Computed values

Within DFT-PBEsol, Ca2NI (space group P63/mmc, no. 194) (remark: without LO-TO splitting) is found to have a maximum zone-center phonon frequency (no LO-TO splitting) of 463 1/cm.

Within MACE-MPA-0 (machine-learned potential), Ge3Si7 (space group R3m, no. 160) ((0001) in-plane biaxial strain of +0.75%) is found to have a lowest ω_opt(Γ) (< 0 if imaginary) of 61.07 1/cm.

Within DFT-PBEsol, Ba2SrWO6 (space group I4/m, no. 87) (remark: doubtful) is found to have a hole effective mass m_h* harmonically averaged over directions of 3.274 m0.

YAu3B2 (space group P6/mmm) (on the lattice of YIr3B2) was studied in DFT-PBEsol, where its calculated band gap equals 0.00 eV.

Within optB86b-vdW, IrPtGeSi (space group Pmn21) is found to have a density of states N(E) averaged over approximately E_F ± 0.2 eV of 0.151 states/eV per atom.

Within DFT-r2SCAN, Ba2HfS4 (space group I4/mmm, no. 139) ((001) in-plane biaxial strain of -0.75%) is found to have an energy difference ΔE with respect to the unstrained lattice of 1.382 meV/atom and an average of the two in-plane principal stresses (tension taken as positive) of -1.088 GPa.

SrCaNI (space group P-3m1) was studied in AM05, where its elastic tensor component C33 equals 90.95 GPa, its elastic tensor component C44 equals 26.59 GPa, its isotropic Poisson ratio (VRH) equals 0.240, its polycrystalline longitudinal elastic wave velocity v_l equals 4.402 km/s, its aggregate shear-wave velocity V_S equals 2.575 km/s and its Debye temperature derived from elastic moduli equals 293.0 K.

Ca6Ni3PdRh2 (space group Immm, no. 71) was studied in DFT-r2SCAN, where its density of states N(E) averaged over approximately E_F ± 0.4 eV equals 0.497 states/eV per atom, its max. Γ phonon freq. (computed cell) equals 235.9 1/cm and its E_mix (ref. Ca2NiPd and Ca2NiRh, both Fm-3m) equals 2.449 meV/atom.